| compound | space group | case | theory | remark | result |
|---|---|---|---|---|---|
| β-ditantalum nitride | - | (10-11)-oriented surface, 10.0 Å film | r²SCAN+SOC | doubtful: it includes the strain energy of another functional's geometry | E_surf 3.05 J/m² |
| ScZrZn3 | Cmcm | (001) surface, 8.5 Å film | DFT-r2SCAN | - | workfunction 4.04 eV |
| As2 Cs1 Ru2 | No. 139 | (101)-oriented surface, 11.6 Å film | DFT-HSE06 | - | calculated band-gap energy 0.00 eV |
| Al3 Mn1 Si2 Zr3 | No. 189 | (10-10)-oriented surface, 11.4 Å film | DFT-HSE06 | - | calculated band-gap energy 0.00 eV |
| Cu1 Pd3 Pt2 | No. 123 | - | PET-MAD-S 1.6 (machine-learned potential) | - | enthalpy of formation -0.08 eV per atom |
| As1 Ca1 Ga1 O1 | No. 186 | - | DFT-PBEsol | doubtful: two programs disagree under PBEsol | electron effective mass m* 0.13 m_0 |
| Cr2Mn | - | (0001) film, about 12 Å thick ({111} on the underlying cubic axes), with V for the outermost Cr | DFT-PBEsol | - | mean NN distance 2.337 Å; height difference Δz between the highest and lowest atoms 11.08 Å; shortest interatomic distance between a substituted site and the remainder of the film 2.329 Å |
| La4SnSb2 | I-42d | neutral Sn-on-Sb antisite, 28-atom cell | DFT-HSE06 | - | DOS near E_F (about ±0.4 eV) 0.750 states/eV per atom |
| TiRu3P2 | Pmc21 | (010) surface, 13.6 Å film | DFT-PBEsol | - | workfunction 4.01 eV |
| Au1 Ba2 Ca1 | No. 160 | (11-20)-oriented surface, 6.7 Å film | DFT-HSE06 | - | workfunction 2.45 eV |
| Ge1 Se3 Sn1 | No. 14 | neutral Ge-on-Sn antisite, 40-atom cell, from the pure elements | r²SCAN+rVV10 | - | defect formation enthalpy ΔH_f 0.66 eV |
| O4 Pb1 Zr1 | No. 109 | - | DFT-PBEsol | - | electron effective mass m* 0.27 m_0 |
| Cd1 Mg1 S2 | No. 33 | (010)-oriented surface, 12.2 Å film | DFT-HSE06 | - | mean NN distance 2.433 Å; geometric slab thickness excluding atomic radii 10.57 Å; minimum atomic pair distance r_min 2.356 Å |
| titanium dichloride (TiCl2) | No. 42 | Zr incorporated on the Ti sublattice, 1 in 12 | r²SCAN+D3(BJ) | - | unit-cell parameter a 3.264 Å; lattice constant b 12.61 Å; cell length c 5.634 Å; average bond length at the dopant site (6 nearest neighbors) 2.539 Å; lattice volume change on a per-atom basis 1.179 % |
| Ge4 Ni3 Pd4 Ti1 | No. 111 | (001)-oriented surface, 12.8 Å film | DFT-r2SCAN | doubtful | E_surf 0.88 J/m² |
| Pt2 Sn1 Y1 | No. 194 | (10-10)-oriented surface, 11.7 Å film | DFT-r2SCAN | - | E_surf 1.70 J/m² |